First-principles data

Crystal & Symmetry & Case & Functional & Remark & Result \\
\hline
Ir4CuAl5 & P4/mmm & (110) surface, 6.3 Å film & rev-vdW-DF2 & - & electronic density of states near the Fermi level (within about 0.2 eV) 0.499 states/eV per atom \\
Co₂Ni₂InSb & No. 187 & neutral indium-on-cobalt antisite, relative to the pure elements, supercell of 36 atoms & DFT-PBEsol & not the ground state & formation energy 0.26 eV \\
InGaAl4N2P4 & Cm & - & DFT-HSE06 & - & E_form -0.63 eV/atom \\
Ga₃AlAs₂Sb₂ & No. 6 & neutral arsenic-on-antimony antisite (next to 4 Ga), 32 atoms per supercell & r²SCAN+D3(BJ)-ATM & - & calculated HOMO-LUMO gap 0.199 eV \\
Cr₃Al & No. 223 & lead-for-aluminum substitution, 1 out of 8 & DFT-PBEsol & - & substitution energy E_sub 2.87 eV \\
Pd₂AuSi₄ & No. 166 & - & DFT-PBEsol & - & mean atomic volume 16.2 Å³ per atom \\
Sc₄CoPd₂Zn & No. 166 & neutral interstitial oxygen, 32 atoms per supercell & r²SCAN+rVV10 & - & electronic density of states near the Fermi level (within about 0.4 eV) 0.586 states/eV per atom \\
MgTiCu4In2 & P4/mmm & Hf substituting for Ti, 1 in 4 & DFT-r2SCAN & - & substitution energy E_sub -0.10 eV \\
Ga₂SeS & No. 160 & phosphorus-for-sulfur substitution, 1 out of 7 & r²SCAN+D3(BJ) & - & substitution energy E_sub 1.77 eV \\
Mg₅Au₃(101) surface & No. 140 & film thickness 11.9 Å & TASK & - & work function φ 3.50 eV \\
TaZn₃ & No. 194 & manganese-for-tantalum substitution (site 2 of 2), 1 out of 12 & r²SCAN+rVV10 & - & electronic density of states near the Fermi level (within about 0.4 eV) 0.333 states/eV per atom; electron spin polarization in an energy window around EF 4.75 %; net μ_spin per cell 2.498 μB; maximum spin magnetic moment on a single atom 3.512 μB \\
SrMg₄Pd₂ & No. 136 & - & r²SCAN+SOC & - & electronic density of states near the Fermi level (within about 0.4 eV) 0.404 states/eV per atom \\
TiNb(110) surface & No. 139 & film thickness 14.7 Å & DFT-r2SCAN & - & mean nearest-neighbour (NN) spacing 2.763 angstrom; film thickness measured between the outermost atomic centers 12.88 angstrom; shortest interatomic distance d_min 2.701 angstrom \\
Pt₁₃Ag₃ & No. 187 & iridium-for-platinum substitution (next to 2 Ag and 10 Pt), 1 out of 26 & DFT-r2SCAN & - & substitution energy E_sub 0.51 eV \\
Mn3CuAl4 & P4/mmm & Zn substituting for Mn (site 2 of 2), 1 in 12 & DFT-PBEsol & - & electronic density of states near the Fermi level (within about 0.4 eV) 0.513 states/eV per atom; electron spin polarization in an energy window around EF -29.98 %; net μ_spin per cell 23.58 μB; maximum spin magnetic moment on a single atom 2.268 μB \\
Bi2Ge3O9 & P63/m & Be substituting for Bi, 1 in 4 & DFT-HSE06 & - & calculated largest eigenvalue gap in the neighborhood of the Fermi level 4.764 eV; calculated HOMO-LUMO gap 0.000 eV \\
RbAg₃Se₂ & No. 164 & neutral selenium interstitial, 36 atoms per supercell & r²SCAN+rVV10 & - & net μ_spin per cell 1.944 μB; maximum spin magnetic moment on a single atom 0.629 μB \\
TiWP₂ & No. 164 & neutral titanium-on-tungsten antisite, 36 atoms per supercell & DFT-HSE06 & - & electronic density of states near the Fermi level (within about 0.4 eV) 0.365 states/eV per atom \\
BaSbO2Cl & Cmcm & (100) surface, 5.8 Å film & MACE-MPA-0+D3(BJ) (machine-learned potential) & - & surface energy per unit area 0.92 J/m² \\
MgCdZn₆O₈ & No. 156 & neutral zinc-site vacancy (site 1 of 2), 32 atoms per supercell & DFT-r2SCAN & - & mean outward NN displacement Δr around the defect 0.197 angstrom; displacement d_max of the most displaced host atom 0.240 angstrom \\
Ta₃WRu₂ & No. 123 & neutral ruthenium-site vacancy, 24 atoms per supercell & DFT-PBEsol & - & electronic density of states near the Fermi level (within about 0.4 eV) 0.648 states/eV per atom \\
Cs₂SrPb₂Se₄(010) surface & No. 12 & film thickness 8.6 Å & HSE03 & - & ionisation energy 4.59 eV \\
BaSr3S4 & P4/mmm & neutral Sr vacancy (site 1 of 2), 32-atom cell & DFT-PBEsol & doubtful: the moment doesn't fit the electron count, so bands are partly filled on this k-mesh & calculated largest eigenvalue gap in the neighborhood of the Fermi level 2.132 eV; calculated HOMO-LUMO gap 0.000 eV \\
Y₂Ni₂Cu₃(100) surface & No. 12 & film thickness 8.8 Å & DFT-HSE06 & doubtful: it includes the strain energy of another functional's geometry & surface energy per unit area 1.07 J/m² \\